Calculated properties

[hybrid DFT (HSE06)] m-HfO2, Mo interstitial, net spin 2 μB at charge +2 and 1 μB at charge +1, in a metastable form at charge +1 (remark: such energies were too low in their lab check): vertical emission energy for radiative capture of an electron by the defect in charge state +2 = 1.28 eV, vertical defect-to-conduction-band transition energy, initial charge +1 = 3.06 eV
[DD-r²SCAN] beta-Si3N4 (space group P6_3/m), Si–vacancy complex (Si_N–V_N), on the N site with 3 Si neighbours at a mean 1.73 Å and the N site with 3 Si neighbours at a mean 1.74 Å, net spin 1 μB at charge +3 and 0 μB at charge +2 (remark: the pair isn't bound at some charges; such values missed their lab check): vertical emission energy for radiative capture of an electron by the defect in charge state +3 = 5.55 eV, vertical excitation energy from the VBM to the defect level, initial charge state +3 = 1.40 eV